First-principles data

CaPbGa4O8 in Imm2 | r²SCAN shifted to the HSE06 gap | direct absorption onset at α = 1 μm⁻¹: 4.80 eV | theoretical absorption onset relative to the band gap: 0.00 eV | direct absorption onset at α = 10 μm⁻¹: 5.01 eV | α_direct at λ = 589 nm: 0.00 per μm | ideal solar conversion efficiency of a 0.5 micron thick PV cell without phonon-assisted absorption: 0.0 %
NaGdMo2O8 in I-4 | r²SCAN shifted to the HSE06 gap | direct absorption onset at α = 1 μm⁻¹: 4.86 eV | theoretical absorption onset relative to the band gap: 0.17 eV | direct absorption onset at α = 10 μm⁻¹: 5.21 eV | α_direct at λ = 589 nm: 0.00 per μm | ideal solar conversion efficiency of a 0.5 micron thick PV cell without phonon-assisted absorption: 0.0 %
RbBa2Ni2F11 in I4/mmm | r²SCAN+U shifted to the HSE06 gap | direct absorption onset at α = 1 μm⁻¹: 3.35 eV | theoretical absorption onset relative to the band gap: 0.12 eV | direct absorption onset at α = 10 μm⁻¹: 4.95 eV | α_direct at λ = 589 nm: 0.00 per μm | ideal solar conversion efficiency of a 0.5 micron thick PV cell without phonon-assisted absorption: 1.5 %
Bi2Pd(SeO3)4 in P21/c | r²SCAN shifted to the HSE06 gap | direct absorption onset at α = 1 μm⁻¹: 3.96 eV | theoretical absorption onset relative to the band gap: 0.10 eV | direct absorption onset at α = 10 μm⁻¹: 4.91 eV | α_direct at λ = 589 nm: 0.00 per μm | ideal solar conversion efficiency of a 0.5 micron thick PV cell without phonon-assisted absorption: 0.1 %
KBr·H2O in Pmma | r²SCAN+rVV10 shifted to the HSE06 gap | direct absorption onset at α = 1 μm⁻¹: 5.79 eV | theoretical absorption onset relative to the band gap: 0.08 eV | direct absorption onset at α = 10 μm⁻¹: 6.54 eV | α_direct at λ = 589 nm: 0.00 per μm | ideal solar conversion efficiency of a 0.5 micron thick PV cell without phonon-assisted absorption: 0.0 %
Ca2LaUO6 in Pc | r²SCAN+U shifted to the HSE06 gap | direct absorption onset at α = 1 μm⁻¹: 4.22 eV | theoretical absorption onset relative to the band gap: 0.23 eV | direct absorption onset at α = 10 μm⁻¹: 5.87 eV | α_direct at λ = 589 nm: 0.00 per μm | ideal solar conversion efficiency of a 0.5 micron thick PV cell without phonon-assisted absorption: 0.0 %
C5H4NBr3 in C2/m | r²SCAN+rVV10 shifted to the HSE06 gap | direct absorption onset at α = 1 μm⁻¹: 3.33 eV | theoretical absorption onset relative to the band gap: 0.13 eV | direct absorption onset at α = 10 μm⁻¹: 3.77 eV | α_direct at λ = 589 nm: 0.00 per μm | ideal solar conversion efficiency of a 0.5 micron thick PV cell without phonon-assisted absorption: 2.0 %
Ag2Cu3F8 in C2/m | r²SCAN shifted to the HSE06 gap | direct absorption onset at α = 1 μm⁻¹: 3.73 eV | theoretical absorption onset relative to the band gap: 0.19 eV | direct absorption onset at α = 10 μm⁻¹: 4.43 eV | α_direct at λ = 589 nm: 0.00 per μm | ideal solar conversion efficiency of a 0.5 micron thick PV cell without phonon-assisted absorption: 0.4 %
Rb2NiS2 in Immm | r²SCAN+rVV10 shifted to the HSE06 gap | direct absorption onset at α = 1 μm⁻¹: 3.23 eV | theoretical absorption onset relative to the band gap: 0.59 eV | direct absorption onset at α = 10 μm⁻¹: 3.96 eV | α_direct at λ = 589 nm: 0.00 per μm | ideal solar conversion efficiency of a 0.5 micron thick PV cell without phonon-assisted absorption: 2.0 %
C7H10N2O2 in P-1 | r²SCAN+rVV10 shifted to the HSE06 gap | direct absorption onset at α = 1 μm⁻¹: 5.95 eV | theoretical absorption onset relative to the band gap: 0.10 eV | direct absorption onset at α = 10 μm⁻¹: 6.01 eV | α_direct at λ = 589 nm: 0.00 per μm | ideal solar conversion efficiency of a 0.5 micron thick PV cell without phonon-assisted absorption: 0.0 %
C18H14Cl2OTi in P-1 | r²SCAN+rVV10 shifted to the HSE06 gap | direct absorption onset at α = 1 μm⁻¹: 3.26 eV | theoretical absorption onset relative to the band gap: 0.03 eV | direct absorption onset at α = 10 μm⁻¹: 3.48 eV | α_direct at λ = 589 nm: 0.00 per μm | ideal solar conversion efficiency of a 0.5 micron thick PV cell without phonon-assisted absorption: 2.2 %
CsLa(NH2)4 in Cc | r²SCAN shifted to the HSE06 gap | direct absorption onset at α = 1 μm⁻¹: 4.20 eV | theoretical absorption onset relative to the band gap: 0.23 eV | direct absorption onset at α = 10 μm⁻¹: 5.25 eV | α_direct at λ = 589 nm: 0.00 per μm | ideal solar conversion efficiency of a 0.5 micron thick PV cell without phonon-assisted absorption: 0.0 %
SrUO4 in Pbcm | r²SCAN shifted to the HSE06 gap + spin-orbit coupling | direct absorption onset at α = 1 μm⁻¹: 3.83 eV | theoretical absorption onset relative to the band gap: 0.29 eV | direct absorption onset at α = 10 μm⁻¹: 4.62 eV | α_direct at λ = 589 nm: 0.00 per μm | ideal solar conversion efficiency of a 0.5 micron thick PV cell without phonon-assisted absorption: 0.3 %
SrBeUN3 in P21/m | r²SCAN shifted to the HSE06 gap | direct absorption onset at α = 1 μm⁻¹: 2.78 eV | theoretical absorption onset relative to the band gap: 0.09 eV | direct absorption onset at α = 10 μm⁻¹: 4.19 eV | α_direct at λ = 589 nm: 0.00 per μm | ideal solar conversion efficiency of a 0.5 micron thick PV cell without phonon-assisted absorption: 7.1 %
SrSiO3 in Pna21 | r²SCAN shifted to the HSE06 gap | direct absorption onset at α = 1 μm⁻¹: 6.88 eV | theoretical absorption onset relative to the band gap: 0.82 eV | direct absorption onset at α = 10 μm⁻¹: 7.70 eV | α_direct at λ = 589 nm: 0.00 per μm | ideal solar conversion efficiency of a 0.5 micron thick PV cell without phonon-assisted absorption: 0.0 %
C8H15N3O2S in P-1 | r²SCAN+rVV10 shifted to the HSE06 gap | direct absorption onset at α = 1 μm⁻¹: 4.19 eV | theoretical absorption onset relative to the band gap: 0.03 eV | direct absorption onset at α = 10 μm⁻¹: 4.29 eV | α_direct at λ = 589 nm: 0.00 per μm | ideal solar conversion efficiency of a 0.5 micron thick PV cell without phonon-assisted absorption: 0.0 %